{"compound": "VO3H2", "space_group": "C2/c", "method": "r²SCAN+U+rVV10 and HSE06", "static dielectric constant": 8.0}
{"compound": "YbLaO3 perovskite", "method": "r²SCAN and HSE06", "static dielectric constant": 29.6, "experiment": "static permittivity = 26 (ceramic, at 7 GHz)"}
{"compound": "barium zinc fluoride (Ba4Zn3F14)", "space_group": "P-62m", "method": "DFT (r2SCAN)", "static dielectric constant": 10.9}
{"compound": "Mg(H2PO4)2·2H2O", "space_group": "P2_1/c", "method": "r²SCAN and r²SCAN+rVV10", "static dielectric constant": 5.1}
{"compound": "4M-YSeF", "method": "DFT (r2SCAN)", "static dielectric constant": 13.3}
{"compound": "Zn3O9S2", "space_group": "P2_1/m", "method": "DFT (r2SCAN)", "remark": "has imaginary modes", "static dielectric constant": 9.9}
{"compound": "rubidium zinc bromide (Rb3ZnBr5)", "space_group": "Pnma", "method": "r²SCAN and r²SCAN+rVV10", "static dielectric constant": 6.0}
{"compound": "Ba2BiTaO6", "space_group": "R-3", "method": "DFT (r2SCAN)", "static dielectric constant": 116.0}